DFT results

SnSc2GeSb2Te8 (Pm); rev-vdW-DF2; V/N: 30.6 A^3/atom
VCr (Fd-3m); r2SCAN; V/N: 12.1 A^3/atom